DFT results

[LDA] rhombohedral YAlPAs [R3m], constrained to the InAlPAs lattice: minimum optical phonon frequency ω_min at the Γ point (imaginary modes negative) = -40.36 cm⁻¹
[MACE-MPA-0 (machine-learned potential)] orthorhombic SnPbO3 [Amm2]: minimum optical phonon frequency ω_min at the Γ point (imaginary modes negative) = -59.26 cm⁻¹